DFT results

formula	system	theory	remark	result
amorphous phase of InGaZnO₄ (270 K/ps quench)	Ga atom (bonded to 4 O; 3.55 Å from the defect) at an O vacancy (charge 0; the missing O was bonded to 2 In and 1 Ga; nearest metals Ga at 1.6 Å, In at 1.7 Å, In at 2.5 Å, In at 3.5 Å and In at 3.5 Å)	HSE06 on r2SCAN geometries	such values missed their lab check; a learned potential made the glass	quadrupole interaction constant C_Q of the ⁷¹Ga nucleus 19.1 MHz
amorphous In-Ga-Zn oxide (In:Ga:Zn = 3:1:2)	Ga atom (bonded to 5 O at 1.83 to 2.17 Å), defect-free, quenched sample 4	r2SCAN with semicore states	such values missed their lab check; a learned potential made the glass	quadrupole interaction constant C_Q of the ⁷¹Ga nucleus -23.4 MHz
amorphous indium gallium zinc oxide with an atomic ratio of In:Ga:Zn = 1:4:1	Ga atom (bonded to 4 O; 3.48 Å from the defect) at interstitial H (charge +1; as a hydroxyl; nearest metals In at 2.4 Å, Ga at 2.5 Å, Ga at 2.6 Å, Ga at 2.8 Å and Ga at 3.0 Å)	HSE06 on r2SCAN geometries	such values missed their lab check; a learned potential made the glass	quadrupole interaction constant C_Q of the ⁷¹Ga nucleus 12.5 MHz
amorphous gallium zinc oxide with an atomic Ga:Zn ratio of 2:1	Ga atom (bonded to 4 O and 1 H; to 4 O without the defect; 1.94 Å from the defect) at an O vacancy holding two H (charge 0; as two H on metals; the missing O was bonded to 3 Ga; nearest metals Ga at 1.9 Å, Ga at 2.0 Å, Ga at 2.4 Å, Ga at 3.3 Å and Ga at 3.4 Å)	r2SCAN	such values missed their lab check; a learned potential made the glass	quadrupole interaction constant C_Q of the ⁷¹Ga nucleus 25.6 MHz; η (EFG) 0.72
amorphous indium gallium zinc oxide with an atomic ratio of In:Ga:Zn = 4:2:3	Ga atom (bonded to 4 O; 2.44 Å from the defect) at an O vacancy holding one H (charge -1; as H on metal; the missing O was bonded to 2 In and 2 Ga; nearest metals In at 1.5 Å, Zn at 1.7 Å, In at 2.3 Å, Ga at 2.8 Å and Ga at 3.7 Å)	HSE06 on r2SCAN geometries	such values missed their lab check; a learned potential made the glass; metals trap two of the electrons, and in HSE06 such forms are almost never as stable as charge +1	quadrupole interaction constant C_Q of the ⁷¹Ga nucleus 20.4 MHz
amorphous indium gallium zinc oxide with an atomic ratio of In:Ga:Zn = 5:1:6	Ga atom (bonded to 5 O; 3.97 Å from the defect) at an O vacancy holding one H (charge +1; as H on metal; the missing O was bonded to 1 In and 3 Zn; nearest metals Zn at 1.8 Å, In at 2.1 Å, Zn at 2.4 Å, Zn at 2.4 Å and In at 3.6 Å)	r2SCAN	such values missed their lab check; a learned potential made the glass	quadrupole interaction constant C_Q of the ⁷¹Ga nucleus -23.2 MHz; η (EFG) 0.47
amorphous indium gallium zinc oxide with an atomic ratio of In:Ga:Zn = 1:1:4	Ga atom (bonded to 4 O; 3.10 Å from the defect) at an O vacancy holding two H (charge 0; as two H on metals; the missing O was bonded to 2 Ga and 1 Zn; nearest metals Zn at 1.9 Å, Ga at 1.9 Å, Ga at 2.1 Å, Ga at 3.0 Å and Ga at 3.1 Å)	HSE06 on r2SCAN geometries	such values missed their lab check; a learned potential made the glass; includes a lasting rearrangement of the glass; the sign means little, as η is near 1	quadrupole interaction constant C_Q of the ⁷¹Ga nucleus -6.5 MHz
amorphous In-Ga-Zn oxide (In:Ga:Zn = 1:2:1)	Ga atom (bonded to 4 O; 3.02 Å from the defect) at an O vacancy (charge +2; the missing O was bonded to 2 Ga and 1 Zn; nearest metals Zn at 2.2 Å, Ga at 2.3 Å, Ga at 2.3 Å, Ga at 3.0 Å and Ga at 3.2 Å)	HSE06 on r2SCAN geometries	such values missed their lab check; a learned potential made the glass	quadrupole interaction constant C_Q of the ⁷¹Ga nucleus 8.5 MHz